According to r2SCAN+rVV10, clean CoSi₂(111) (Si-Co-Si trilayer at the surface) after uptake of 8.2 S/nm² (1.10 nm² surface cell) (remark: a rebuilt layer, which a real surface needn't reach; from a provisional projection) has a mean ICOHP of the intact back bonds to Co before the modification (surface Si bonded to 1 S of the added atoms) of -2.43 eV and a mean ICOHP of the intact back bonds to Co after the modification (surface Si bonded to 1 S of the added atoms) of -1.91 eV.